Within GGA-PBEsol, the band of the Si-O stretch of O bonded to Hf and Si (mixed with the Hf-O stretch of O bonded to Hf and Si; motion of the slab's own bonds; one mode per cell) at the reacting site before the step O-Hf(C5H5)(NMe2)2* → O-HfH(C5H5)(NMe2)* + MeN=CH2 (earlier: HfCp(NMe2)3 binds at O-H and loses NMe2 as HNMe2) on OH-terminated α-cristobalite SiO$_{2}$(101) with 4.9 single Si-OH groups per nm² (1.6 nm² cell) (remark: not checked against measurements) is found to have an infrared intensity (per cell, field normal to the surface) of 140 km/mol.
The band of the bend of GeH bonded to three Ge (2 modes per cell) at the reacting site before the step Ge-H* + HfCl4 → Ge-Cl* + HfHCl3 on H-passivated Ge(100)-2×1 surface made up of H–Ge–Ge–H dimers (1.3 nm² cell) was studied in GGA-PBEsol (remark: not checked against measurements), where its infrared intensity (per cell, field normal to the surface) equals 0.2 km/mol.
The band of the Si-O stretch of OH bonded to Si (mixed with the antisymmetric Si-N stretch of NH bonded to two Si; motion of the slab's own bonds; 15 modes per cell) on β-Si3N4(0001) with 6.0 OH and 6.0 NH per nm² (1.5 nm² cell) was studied in r2SCAN+rVV10 (remark: not checked against measurements), where its infrared intensity (per cell, field normal to the surface) equals 330 km/mol.
Within rev-vdW-DF2, the band of the C-C stretch of CH bonded to two C and Ru (mixed with the skeletal bend at Ru bonded to five C and three Si; the lower in wavenumber of 2 such; one mode per cell) at the reacting site after the step Si-H* + RuCp2 → Si-Ru(C5H5)* + CpH on H-passivated Si(100)-2×1 surface made up of H–Si–Si–H dimers (1.2 nm² cell) (remark: not checked against measurements; the product may have lower forms) is found to have an infrared intensity (per cell, field normal to the surface) of 2.7 km/mol.
The band of the antisymmetric C-H stretch of CH3 bonded to Si (6 modes per cell) at the reacting site after the step O-H* + SiMe3(NMe2) → O-SiMe3* + HNMe2 on 4H-SiC(0001), with one OH on each top Si atom (1.0 nm² cell) was studied in GGA-PBEsol (remark: not checked against measurements; an idealized termination; the product may have lower forms; rough, from few k-points), where its infrared intensity (per cell, summed over both in-plane directions) equals 32 km/mol.
The band of the bend of OH bonded to two Al (mixed with the rock of CH3 bonded to Si; the 2nd highest in wavenumber of 3 such; 2 modes per cell) at the reacting site after the step O-H* + SiMe3Cl → O-SiMe3* + HCl on hydroxyl-terminated α-Al$_{2}$O$_{3}$(0001) (15.3 μ-OH/nm²) (1.4 nm² cell) was studied in HSE06-D3(BJ) (remark: not checked against measurements; the product may have lower forms), where its infrared intensity (per cell, field normal to the surface) equals 23 km/mol.
The band of the antisymmetric Hf-O stretch of O bonded to three Hf (mixed with the skeletal bend at Hf bonded to Cl and six O; one mode per cell) at the reacting site before the step O-HfCl3* + H2O → O-HfCl2(OH)* + HCl (earlier: HfCl4 binds at O-H and loses Cl as HCl) on hydroxylated monoclinic HfO$_{2}$($\bar{1}$11) with terminal and bridging OH densities of 2.3 and 2.3 nm⁻² respectively (1.3 nm² cell) was studied in GGA-PBEsol (remark: not checked against measurements; rough, from few k-points), where its infrared intensity (per cell, summed over both in-plane directions) equals 350 km/mol.
Within GGA-PBEsol, the band of the O-H stretch of hydrogen-bonded OH2 bonded to Ga (the 2nd highest in wavenumber of 5 such; one mode per cell) on GaN(0001), with OH on three in four of the top Ga atoms and H2O on the rest (1.0 nm² cell) (remark: not checked against measurements; the slab has an unscreened polarization field) is found to have an infrared intensity (per cell, field normal to the surface) of 3.9 km/mol.
Within r2SCAN+rVV10, the band of the Ti-F stretch of F bonded to Ti (6 modes per cell) on fluorinated anatase TiO2(001), with 4.7 terminal F per nm² (1.3 nm² cell) (remark: not checked against measurements; the real surface's full reconstruction is left out) is found to have an infrared intensity (per cell, field normal to the surface) of 210 km/mol.
The band of the N-H stretch of hydrogen-bonded NH bonded to three Al (one mode per cell) at the reacting site after the step N-H* + HfCl4 → N-HfCl3* + HCl on (10$\bar{1}$0) surface of AlN with one NH$_{2}$ group bonded to each outermost aluminum and one hydrogen atom to each outermost nitrogen (0.9 nm² cell) was studied in GGA-PBEsol (remark: not checked against measurements; the product may have lower forms), where its infrared intensity (per cell, field normal to the surface) equals 42 km/mol.
The band of the bend of OH bonded to Hf and Zr (the highest in wavenumber of 3 such; one mode per cell) at the reacting site after the step O-H* + HfCl4 → O-HfCl3* + HCl on hydroxylated monoclinic ZrO$_{2}$($\bar{1}$11) slab carrying 4.5 bridging OH groups per square nanometer (1.3 nm² cell) was studied in GGA-PBEsol (remark: not checked against measurements; the product may have lower forms; rough, from few k-points), where its infrared intensity (per cell, summed over both in-plane directions) equals 85 km/mol.